{"formula": "bare amorphous InGaZnO4", "case": "surface Ga atom (bonded to 3 O, and to Cl of the adsorbate; 1.2 Å below the adsorbate-free surface's top heavy atom) beside intact adsorbed TaCl5, coverage 0.86 per nm²", "xc": "r2SCAN ΔSCF on r2SCAN+rVV10 geometries", "remark": "its lab check passed, but had no case like this; one small patch, and a learned potential made the glass; partly dissociated, with a bond stretched by over 18%; a bond of the surface opens", "core-level Ga 2p3/2 binding-energy shift (relative to the substrate's own line) [eV]": 0.95, "initial-state part of the Ga 2p3/2 shift (relative to the substrate's own line) [eV]": 0.76, "final-state (screening) part of the Ga 2p3/2 shift (relative to the substrate's own line) [eV]": 0.19}
{"formula": "OH-terminated GaN(0001) with H2O replacing OH on one in four of the top Ga atoms", "case": "surface Ga atom (bonded to O and 3 N; 1.8 Å below the surface's top heavy atom; one of 12 alike)", "xc": "HSE06 ΔSCF on r2SCAN+rVV10 geometries", "remark": "its lab check passed, but had no case like this; the slab has an unscreened polarization field; the surface is metastable, as it has a lower form; the slab's own field lowers the top's lines by roughly 0.2 eV against the substrate's", "core-level Ga 2p3/2 binding-energy shift (relative to the substrate's own line) [eV]": -0.06}